First-principles data

In the lab, NaNbO3 (Pbcm) shows a static permittivity of 600 (single crystal).
Q: What does r2SCAN give for N-phase NaNbO3?
A: The static dielectric constant is 39.3.